Nb6Co16Si7 G phase: theory against experiment

### Lattice constant a
| source | value | notes |
|---|---|---|
| PBE | 11.19 Å | calculated |
| experiment | 11.251 Å | Th6Mn23 type (G phase) |